First-principles data

Task: estimate the RPBE result for NO on O-capped TiN(111), one full O layer on the next layer's N sites (adsorbed as the whole molecule, 1.08 per square nanometre) (remark: an idealized termination; a bond of the surface opens).
Answer: shortest bond from adsorbate N to surface Ti 1.90 Å